First-principles data

the reaction CH2CO* → CH2* + CO* on Rh(211) / rev-vdW-DF2 / d(C–C) at the saddle point for the bond being cleaved 1.77 Å / ν‡ (magnitude of the imaginary frequency, fixed slab) 396 1/cm / net charge on the adsorbate at the saddle point (Bader partitioning) -0.27 e / ZPE difference between transition state and initial state -0.04 eV
the reaction CCCHCO* → CHCO* + C2* on Mo(110) / rev-vdW-DF2 / d(C–C) at the saddle point for the bond being cleaved 1.82 Å / ν‡ (magnitude of the imaginary frequency, fixed slab) 312 1/cm / net charge on the adsorbate at the saddle point (Bader partitioning) -2.44 e / ZPE difference between transition state and initial state -0.07 eV